gas-phase ligand exchange Nb((CH3)3CN)(N(CH3)2)3 + Al(CH3)2Cl → Nb((CH3)3CN)(N(CH3)2)2Cl + Al(N(CH3)2)(CH3)2
functional: ωB97X-D3(BJ)
length of the newly formed Nb–Cl bond in the first product: 2.36 Å
Mayer bond order (MBO) of the newly formed Nb–Cl bond in the first product: 0.91
Hirshfeld charge of Nb in the first product: 0.74 e
Al-N bond length in the second product (bond formed by the reaction): 1.78 Å
MBO of the newly formed Al–N bond in product 2: 1.14
Hirshfeld atomic charge of Al in the second reaction product: 0.57 e

bimolecular gas-phase exchange NbHCl4 + BH3 → NbH2Cl3 + BH2Cl
functional: ωB97X-D3(BJ)
bond length r(Nb–Cl) (reactant 1, reacting bond): 2.25 Å
Mayer bond index for the Nb-Cl bond that reacts in the first reactant: 1.14
net charge on the Nb atom in reactant 1 by Hirshfeld partitioning: 0.70 e
length of the reacting B–H bond in the second reactant: 1.20 Å
B-H Mayer BO (reacting bond, reactant 2): 0.98
Hirshfeld charge on B in the second reactant: 0.18 e